Formula & Case & Theory & Remark & Average inter-octahedral bond angle at the shared anions [°] & Maximum absolute deviation of the lattice angles α, β, γ from 90° [°] \\
\hline
Ruddlesden-Popper Ca5Zr4O13 & stress-free, space group Cmc21, the ideal Ruddlesden-Popper cell's axes a ≤ b & PBEsol & not checked against measurements & 145.2 & 1.8 \\